With r2SCAN, we obtain for a defect pair of antisite carbon on the silicon sublattice and a nitrogen dopant on a carbon site in 3C-carborundum (F-43m) (3C polytype, charge +1, C3v symmetry, atom: the defect's C, with 3 C as neighbours) an Einstein frequency along the stiffest axis (all other atoms fixed) of 821 cm-1, an Einstein-oscillator wavenumber ν̃_E for one atom vibrating along its second-stiffest axis in an otherwise rigid lattice of 814 cm-1 and a ν̃_E (softest axis, all other atoms fixed) of 634 cm-1.
With r²SCAN+rVV10//rev-vdW-DF2, we obtain for HCOOH(ads) → COOH(ads) + H(ads) on MeCp-covered Ir(111) (1.9 MeCp/nm²) (1.61 nm² surface supercell) (remark: the same calculation in rev-vdW-DF2 missed its lab check on clean surfaces' barriers) an Ea from the adsorbed reactant of 0.32 eV and a reverse Ea relative to isolated adsorbed products of 1.31 eV.
With HSE06, we obtain for W on Hf's site in HfZrO4 (Pc) (polar orthorhombic phase, Hf and Zr in alternate (001) planes, charge 0, spin 1, about C1 symmetry, nucleus: O with 1 Hf at 2.05 Å, 1 W at 2.12 Å and 1 Zr at 2.13 Å, 2.12 Å from the atom with the most spin) an isotropic ¹⁷O hyperfine constant A_iso of 0.64 MHz, a ¹⁷O anisotropic hfi parameter (A∥ − a)/2 of 1.85 MHz, a ¹⁷O nuclear quadrupole coupling e²Qq/h of 2.47 MHz, a ηQ of 0.89, a local spin population from Voronoi analysis of 0.057 electrons and an atomic p spin population ρp (PAW sphere) of 0.012 electrons.
Calculations on Ru (Fm-3m) (in tension along [110], other stresses relaxed) with r2SCAN (remark: past the first instability in r2SCAN) yield a dilatation at 5% applied strain in tension of 2.6 %, a dilatation at 7.5% applied strain in tension of 3.9 %, a dilatation at 10% applied strain in tension of 5.1 %, a dilatation at 12.5% applied strain in tension of 6.3 %, a dilatation at 15% applied strain in tension of 7.1 % and a dilatation at 17.5% applied strain in tension of 7.6 %.
With LDA on r²SCAN+rVV10 geometries, we obtain for a wurtzite-phase Al0.67Sc0.33N(0001) layer between two molybdenum (110) contacts held at the same potential (8 cation planes thick, ordered alloy with zigzag chains of the rarer cation, bcc Mo strained to fit the film, single domain, with 1/3 O added for each outermost cation at its top interface, polarized toward the top interface) (remark: the same calculation in HSE06 missed its lab check; an interface reacted) a Φn (P pointing away from the interface) of 0.71 eV, a conduction-band offset from the electrode Fermi level (P toward the interface) of 0.93 eV, an EF − EV at the interface that the polarisation points away from of 2.06 eV and a Φp (P pointing toward the interface) of 1.84 eV.
With LAK on r²SCAN geometries, we obtain for vanadium-doped SiGe (F-43m) with a dopant concentration of 3.7×10²⁰ atoms/cm³ (1.56% of the germanium replaced) (neutral dopants arranged periodically in an ordered alloy, fixed undoped r2SCAN cell, without spin-orbit interaction) (remark: not checked against measurements) a centroid of the majority-spin V d resonance in the valence band relative to E_VBM of -0.44 eV, a bottom of the majority-spin V d level in the valence band (above the valence band edge) of -1.14 eV, a top of the majority-spin V-d-derived valence-band states above the valence band maximum of -0.22 eV, a majority-spin V d-level occupancy in the VB of 100 % and a share on V of the majority-spin V d level in the valence band of 54 %.
Calculations on an O atom (neighbours Ga at 1.84 Å (which has 4 O), Ga at 1.85 Å (3 O), Zn at 1.94 Å (4 O); 5.02 Å from the defect) at an O vacancy holding one H (charge 0; as H on metal; the missing O was bonded to 2 In and 2 Zn; nearest metals Zn at 1.8 Å, In at 2.1 Å, Zn at 2.5 Å, In at 2.5 Å and Zn at 3.7 Å) in amorphous In-Ga-Zn-O (In:Ga:Zn = 3:1:1) with HSE06 on r²SCAN geometries (remark: not checked against measurements; a learned potential made the glass; it may ionize in a larger cell; this form is never the stable one in HSE06) yield a Fermi contact coupling A_iso of ¹⁷O of -97.0 MHz, a smallest-magnitude principal component of the oxygen-17 hyperfine interaction of -88.0 MHz, an intermediate-magnitude principal component of the oxygen-17 hyperfine interaction of -88.0 MHz and an oxygen-17 principal hyperfine parameter A of largest magnitude of -114 MHz.
With HSE06 on r²SCAN geometries, we obtain for a Ga atom (bonded to 5 O; 3.58 Å from the defect) at an O vacancy with one H 2.9 Å away (charge -1; as H on metal; the missing O was bonded to 3 Ga; the metals nearest to the vacant site are Ga at 1.3 Å, Ga at 1.6 Å, Ga at 2.6 Å, Ga at 3.5 Å and Ga at 3.5 Å) in amorphous Ga2O3 (remark: such values missed their lab check; a learned potential made the glass; metals trap two of the electrons) a ⁷¹Ga QCC (C_Q) of -11.6 MHz.
With LAK on r²SCAN geometries, we obtain for an O atom (bonded to 3 In; 3.32 Å from the defect) at an O vacancy with one H 2.5 Å away (charge -1; as H on metal; the missing O was bonded to 2 In, 1 Ga and 1 Zn; the metals nearest to the vacant site are In at 1.6 Å, Ga at 1.7 Å, Zn at 2.3 Å, In at 2.6 Å and In at 3.5 Å) in amorphous In-Ga-Zn-O (In:Ga:Zn = 2:3:1) (remark: such values missed their lab check; a learned potential made the glass; metals trap two of the electrons, and in HSE06 such forms are almost never as stable as charge +1) an electric quadrupole coupling constant C_Q of the O-17 nucleus of 4.36 MHz.
With r2SCAN, we obtain for a Zn atom (bonded to 4 O; 2.44 Å from the defect) at interstitial H (charge +1; as a hydroxyl; nearest metals Zn at 2.4 Å, Zn at 2.4 Å, In at 2.6 Å, Ga at 2.7 Å and In at 2.9 Å) in amorphous In-Ga-Zn-O (In:Ga:Zn = 5:1:6) (remark: not checked against measurements; a learned potential made the glass; without the cell's charged background, about 0.2 eV higher per unit of positive charge; with the core hole its sign may differ) a Zn 1s XPS binding energy shift (initial-state approximation) referenced to the mean of all Zn sites in the defect-free film of 0.57 eV and a defect-induced initial-state shift in the Zn 1s binding energy of the same atom of 0.62 eV.
With r²SCAN ΔSCF on r²SCAN+rVV10 geometries, we obtain for a C atom (bonded to 2 H, O and C) of intact adsorbed EtOH on bare Si(111), with adatoms and rest atoms (2×2) (0.65 nm⁻² coverage) (remark: not checked against measurements; the real surface's full reconstruction is left out) an initial-state part of the C 1s shift (relative to C bonded to 2 H, O and C in gaseous EtOH) of 2.19 eV.
Calculations on the reaction Ti(OiPr)4 → Ti(OiPr)3* + OiPr* (dissociative adsorption) on bare ZrO2(-111) (monoclinic) (1.33 nm² surface cell) with r²SCAN+rVV10 (remark: this method missed its lab check on barriers; a higher saddle may lie on the way; the saddle covers only a later part of the step; the saddle covers only part of the step) yield a reverse barrier height of 0.40 eV.
With RPBE on rescaled r²SCAN geometries, we obtain for an isolated 1.27 nm thick (110) slab of tetragonal Al3Zr (zirconium trialuminide) (I4/mmm) (9-atomic-layer D023 slab, both terminations Al, 300 K, in-plane current along [1-1-1]) (remark: not checked against measurements) a ballistic Landauer conductance per unit width at μ − EF = -0.2 eV of 4.98 G₀/nm, a ballistic Landauer conductance per unit width at μ − EF = -0.1 eV of 5.04 G₀/nm, a ballistic Landauer conductance per unit width at μ − EF = +0.1 eV of 5.00 G₀/nm and a ballistic Landauer conductance per unit width at μ − EF = +0.2 eV of 5.17 G₀/nm.
With r²SCAN+rVV10//rev-vdW-DF2, we obtain for the elementary step CH3OH* → CH2OH* + H* at the Si/Ti-terminated (0001) surface of Ti5Si3 (remark: not checked against measurements; run without spin, with rev-vdW-DF2's change with spin added; the program warned about an electronic state) a reaction energy with each species adsorbed separately of -1.87 eV.
Calculations on a single manganese adatom at a close-packed step of Ta(110) with transition-state theory on r²SCAN+rVV10 with PBEsol's prefactor (remark: this method missed its lab check on barriers; functionals disagree on its spin; the slab's magnetism may be an artefact) yield an on-terrace surface-diffusion hopping rate per path at 25 °C of 3.5e+07 s⁻¹, an on-terrace surface-diffusion hopping rate per path at 100 °C of 3.3e+08 s⁻¹, an on-terrace surface-diffusion hopping rate per path at 250 °C of 4.2e+09 s⁻¹ and an on-terrace surface-diffusion hopping rate per path at 400 °C of 1.8e+10 s⁻¹.
With HSE06, we obtain for Si on Ga's site next to Te on P's site in zinc-blende GaP (F-43m) (charge +1, spin 1/2, about C3v symmetry, nucleus: P with 4 Ga at 2.36 to 2.37 Å, 5.88 Å from the atom with the most spin, mean of 6 alike) (remark: this charge is never the stable one) a local spin population from Voronoi analysis of 0.005 electrons, a local s-channel spin population (PAW-sphere projection) of 0.001 electrons and an atomic p spin population ρp (PAW sphere) of 0.001 electrons.
With HSE06 on r²SCAN+rVV10 geometries, we obtain for Zn-doped polar orthorhombic ZrO2 (Pca2₁) with Zn on 3.12% of cation sites and charge-compensating vacancies on 1.56% of O sites ((001) film, +2% biaxial strain, Zr31ZnO63 SQS cell, homogeneous polarization switching via Pbcm with O crossing the cation planes) (remark: not checked against measurements) a polarization switching barrier of 173.5 meV per formula unit.
With rev-vdW-DF2//r²SCAN+rVV10, we obtain for the reaction O-H* + Mg(EtCp)2 → O-Mg(EtCp)* + EtCpH (first ligand exchange) on SiO2(101) (α-cristobalite, 4.9 single silanols/nm²) (1.63 nm² surface cell) (remark: not checked against measurements) a reaction energy with reactants and products at infinite separation of -0.29 eV, a reaction energy ΔE at the best site sampled, with reactants and products at infinite separation of -1.04 eV, a ΔE (separated reactants → adsorbed products, before desorption) of -1.34 eV and a desorption energy of the gas-phase product of 1.05 eV.
Calculations on the gas-phase dissociative electron attachment e⁻ + CrO2(OH)(OiPr) → CrO2(OiPr) + OH⁻ with PBE0-D3(BJ)//ωB97X-D3(BJ) (remark: not checked against measurements; the double hybrid and the other functionals disagree) yield a thermochemical threshold Eth(0 K) of 1.73 eV.
Calculations on the reaction SiH3CH3* → SiH2CH3* + H* on Si-terminated TaSi2(10-12) precovered with 15.7 F per nm² (1.53 nm² cell) with harmonic transition-state theory on optB88-vdW//rev-vdW-DF2 (remark: the same calculation in rev-vdW-DF2 missed its lab check on clean surfaces' barriers; the layer has a lower arrangement that the search missed; the surface itself rearranges; counts from the reactant's rearranged layer; the search may have missed a lower arrangement of the layer; may include a further rebuilding of the surface; any barrier to entering the layer is left out) yield a log₁₀ of the reaction probability per gas-surface collision at 300 °C, without blocking by the layer of -5.9.
Calculations on silicon-doped AlP (F-43m) with a dopant concentration of 3.8×10²⁰ atoms/cm³ (1.56% of the aluminum replaced) (neutral dopants in a periodic supercell, undoped r2SCAN lattice parameters, without SOC) with r2SCAN (remark: not checked against measurements) yield a theoretical band gap Eg of the undoped host of 1.933 eV.
With r2SCAN, we obtain for an O atom (bonded to 1 Ga and 2 Zn; 3.45 Å from the defect) at an O vacancy with one H 3.5 Å away (charge -1; as H on metal; the missing O was bonded to 2 Ga and 1 Zn; the metals nearest to the vacant site are Ga at 1.3 Å, Ga at 1.8 Å, Zn at 2.1 Å, Ga at 3.2 Å and Ga at 3.5 Å) in amorphous Ga-Zn mixed oxide with a molar Ga-to-Zn ratio of 2:1 (remark: such values missed their lab check; a learned potential made the glass; metals trap two of the electrons; the sign means little, as η is near 1) an electric quadrupole coupling constant C_Q of the O-17 nucleus of 3.90 MHz and an asymmetry parameter η of the electric field gradient tensor of 1.
Calculations on an H atom (of a hydroxyl; nearest O at 0.986 and 1.68 Å; its O has In at 2.13 Å (which has 5 O), In at 2.16 Å (6 O)) at interstitial H (charge -1; as a hydroxyl; nearest metals In at 2.4 Å, In at 2.5 Å, In at 2.7 Å, In at 2.9 Å and Ga at 3.2 Å) in amorphous In-Ga-Zn oxide (In:Ga:Zn = 10:1:1) with r2SCAN (remark: such values missed their lab check, which had only other elements; a learned potential made the glass; it may ionize in a larger cell; metals trap two of the electrons, and in HSE06 such forms are almost never as stable as charge +1; includes a lasting rearrangement of the glass) yield a ²H quadrupolar coupling constant (C_Q) of 0.227 MHz and an asymmetry parameter η of the electric field gradient tensor of 0.08.
Calculations on a defect pair of a beryllium dopant on an aluminum site and a sulfur dopant on a nitrogen site in wurtzite aluminium nitride (charge 0, atom: S with 1 Be at 2.12 Å and 3 Al at 2.20 to 2.24 Å, part of the defect) with r²SCAN ΔSCF (remark: such values missed their lab check, which had only other elements) yield a S 2p XPS chemical shift vs. S on the N site (q = +1) of -0.89 eV, an initial-state component of the S 2p XPS chemical shift, referenced to sulfur substituting for nitrogen in the +1 charge state of -0.87 eV and a final-state component of the S 2p CLS (vs. S_N with q = +1) of -0.02 eV.